Calculations on ordered Al0.75In0.25P (P-43m) with PBE yield an enthalpy of mixing ΔH_mix from the F-43m end members InP and AlP of 12.83 meV per atom. With PET-OMAD-S (machine-learned potential), we obtain for AlInP2 (P-4m2) an enthalpy of mixing ΔH_mix from the F-43m end members InP and AlP of 11.95 meV per atom.